Cr7MoN8 [Cm, no. 8], biaxially strained by +1.5% in the (001) plane, cell otherwise fixed / MACE-MPA-0 (machine-learned potential) / E_strained − E_unstrained: 6.076 meV/atom / mean biaxial stress (tension positive): 7.369 GPa
ZrPtS4 [P2/m, no. 10], +3% axial strain along [010] at fixed cross-section / HSE03 (remark: doubtful: it includes the strain energy of another functional's geometry) / E_strained − E_unstrained: -0.511 meV/atom
GeSi2N4 [R3m], +2.4% biaxial strain in the (11-20) plane / GFN1-xTB (tight binding) / E_strained − E_unstrained: 15.71 meV/atom / mean biaxial stress (tension positive): 10.66 GPa
MoWS4 [P-6m2, no. 187], biaxially strained by +2% in the (0001) plane, cell otherwise fixed / LDA / E_strained − E_unstrained: 12.14 meV/atom / mean biaxial stress (tension positive): 5.798 GPa